Calculated properties

We ran PBEsol on r²SCAN geometries on Ta substituting for Ni in amorphous Ni50Zr50 (mean value over the sites sampled) (remark: the same calculation in r2SCAN missed its lab check; a learned potential made the glass; only 1 site gave a value; sites were chosen for an easy hop of the host's atom) and found that its difference in vacancy-mediated diffusion activation energy from Ni self-diffusion, taken as barrier difference less vacancy binding energy is -0.07 eV.
We ran PBEsol on r²SCAN geometries on W substituting for Ni in amorphous Ni50Zr50 (mean value over the sites sampled) (remark: the same calculation in r2SCAN missed its lab check; a learned potential made the glass; only 1 site gave a value; sites were chosen for an easy hop of the host's atom) and found that its difference in vacancy-mediated diffusion activation energy from Ni self-diffusion, taken as barrier difference less vacancy binding energy is 0.24 eV.
When Re substituting for Ni in amorphous Ni55W45 (mean value over the sites sampled) is calculated with RPBE on r²SCAN geometries (remark: the same calculation in r2SCAN missed its lab check; a learned potential made the glass; only 1 site gave a value; sites were chosen for an easy hop of the host's atom), the difference in vacancy-mediated diffusion activation energy from Ni self-diffusion, taken as barrier difference less vacancy binding energy is 0.09 eV.
When W substituting for Ni in amorphous Ni55W45 (mean value over the sites sampled) is calculated with RPBE on r²SCAN geometries (remark: the same calculation in r2SCAN missed its lab check; a learned potential made the glass; only 1 site gave a value; sites were chosen for an easy hop of the host's atom), the difference in vacancy-mediated diffusion activation energy from Ni self-diffusion, taken as barrier difference less vacancy binding energy is -0.15 eV.